Calculations on Sn2CGe (R3m) with DFT (LDA) (remark: doubtful) yield a Fermi velocity averaged over the Fermi surface of 4.586 10⁵ m/s.
Calculations on intermetallic Mn2FeCo (Pmmm) (+0.5% biaxial strain in the (001) plane) with DFT (LDA) yield a Fermi velocity averaged over the Fermi surface of 2.187 10⁵ m/s, a spin polarisation of the electronic states near the Fermi level of 28.10 %, a largest local magnetic moment (spin contribution) of 2.176 Bohr magnetons, an E(ε) − E(0) of 0.683 meV atom⁻¹ and an average of the two in-plane principal stresses (tension taken as positive) of 2.256 GPa.
With LAK, we obtain for TaN (P63/mmc) (remark: doubtful) a Fermi velocity averaged over the Fermi surface of 5.158 10⁵ m/s.
With DFT (PBEsol), we obtain for TiCo2Be (Fm-3m) a Fermi velocity averaged over the Fermi surface of 3.204 10⁵ m/s.
Calculations on L12 Pt3Pb (Pm-3m) with DFT (PBEsol) (remark: doubtful) yield a Fermi velocity averaged over the Fermi surface of 3.035 10⁵ m/s.
With DFT (PBE), we obtain for L11 NiCu (R-3m) (+2% biaxial strain in the (0001) plane) a Fermi velocity averaged over the Fermi surface of 3.378 10⁵ m/s and a largest local magnetic moment (spin contribution) of 0.171 Bohr magnetons.
Calculations on rocksalt silver(I) fluoride (Fm-3m) with DFT (LDA) yield a Fermi velocity averaged over the Fermi surface of 2.237 10⁵ m/s.
Calculations on intermetallic LiIr (P-6m2) with DFT (PBE) yield a Fermi velocity averaged over the Fermi surface of 4.341 10⁵ m/s, a directionally averaged bare plasma frequency of 7.100 eV, an ω_p (basal plane) of 8.687 eV, a bare c-axis plasma frequency ω_p,c of 0.567 eV, an orientation-averaged ρλ product of 7.862 10⁻¹⁶ Ω m² and a basal-plane ρλ of 5.262 10⁻¹⁶ Ω m².